First-principles data

| Compound | Case | Theory | Remark | Shortest Mo-Mo bond distance [Å] | Largest bond length d(Mo–Mo) [Å] | Mo–O bond length to the adsorbate [Å] | d(Mo–Mo) to the adsorbate [Å] |
|---|---|---|---|---|---|---|---|
| Mo(110) (clean surface) | surface Mo atom (bonded to 10 Mo, and to O and Mo of the adsorbate; level with the adsorbate-free surface's top heavy atom; one of 2 alike) beside reacted MoO2Cl2 (split into ClMo (on Mo), 2 × O (on Mo) and Cl (on Mo)), surface concentration Γ = 0.89 nm⁻² | r2SCAN+rVV10 | other products may be lower | 2.62 | 3.30 | 2.10 | 2.48 |